Calculated properties

compound; symmetry; case; theory; remark; result
MgZnAg4Si2S8; Amm2; -; PET-MAD-S 1.6 (machine-learned potential); -; "transverse sound velocity vt of the polycrystalline aggregate 2.155 km s⁻¹; ΘD (elastic) 261.0 K"
Cr4N(0 1 0) surface; Fdd2; 9.2 Å slab; GAM; -; WF 3.7 eV
UVC2(1 0 0) surface; Pnma; 8.3 Å slab; DFT-PBEsol; -; "⟨dNN⟩ 2.052 Å; film thickness t from the outermost nuclear positions 7.143 Å; minimum nearest-neighbour distance 1.891 Å"
CuZnGaSe3; Cm; -; PET-MAD-S 1.6+D3(BJ) (machine-learned potential); -; volume per atom 22 Å³ per atom
Ge7Sb; R3m; -; DFT-r2SCAN; -; volume per atom 21 Å³ per atom
GeTe; -; neutral Ge-on-Te antisite in a sheet, 36-atom cell, Ge-rich; DFT-HSE06; doubtful: it includes the strain energy of another functional's geometry; E_f 1.4 eV
AgGeSeS2; C2/m; -; OFR2; doubtful: it includes the strain energy of another functional's geometry; ΔHf -0.2 eV per atom
BaSrZnAl; R3m; -; DFT-r2SCAN; -; volume per atom 39 Å³ per atom
ZrMoSi; Pnma; -; DFT-r2SCAN; -; "theoretical density 7.068 g/cm³; ⟨dNN⟩ 2.599 Å; unit cell dimension a 6.986 Å; length of lattice vector b 3.523 Å; unit-cell parameter c 8.219 Å; mean interatomic distance between zirconium and its 9 nearest neighbouring atoms 2.904 Å"
NaHS(11-20) surface; R3m; 19.9 Å slab; MVS; -; VBM depth below vacuum 5.8 eV
ScAg3Al2; P63/mmc; neutral Al-on-Sc antisite defect, supercell of 36 atoms; DFT-r2SCAN; -; "mean outward relaxation of the nearest neighbours around the defect -0.028 Å; largest displacement magnitude among host-lattice atoms 0.130 Å"
TiPt5P; P4/mmm; -; mBEEF; -; density of states within about 0.4 eV of the Fermi energy 0.548 states/eV per atom